Simulation summary

| Crystal | Space group | Case | Functional | Remark | Result |
|---|---|---|---|---|---|
| zinc blende AlP | F-43m | - | r2SCAN meta-GGA | - | volume per atom 20 A^3/atom |
| MgGeN2 | P3m1 | -3% uniaxial deformation along [0001], cell otherwise fixed | r2SCAN meta-GGA | - | average nearest-neighbor distance ⟨dNN⟩ 1.860 Å; shortest N–neighbor distance in the first coordination shell 1.747 Å; longest N bond length in the first coordination shell 2.085 Å |
| Ba4PBiO | I4mm | - | r2SCAN meta-GGA | without LO-TO splitting | top zone-centre optical mode 282 cm-1 |
| TeS | P6_3mc | - | DFT-LDA | - | DOS within ~0.2 eV of EF 0.410 states/eV per atom; average vF 2.887 10⁵ m/s |
| Cu2CdGeSeSTe2 | Cm | - | r2SCAN meta-GGA | - | volume per atom 25 A^3/atom |
| wurtzite-derived ZnSiN2 | - | (001)-plane biaxial strain: -1% | r2SCAN meta-GGA | without LO-TO splitting | top zone-centre optical mode 956 cm-1 |
| BaCoAsO6 | P312 | on the lattice of BaRhAsO6 | HSE06 hybrid DFT | - | largest local magnetic moment (spin contribution) 1.897 μ_B |
| In5Ga2Sb7 | I-4m2 | - | PET-OMAD-S (machine-learned potential) | - | Voigt–Reuss–Hill shear modulus 21.24 GPa; E_VRH 54.71 GPa; C11 74.67 GPa; C12 18.85 GPa; C13 34.91 GPa; C33 60.48 GPa |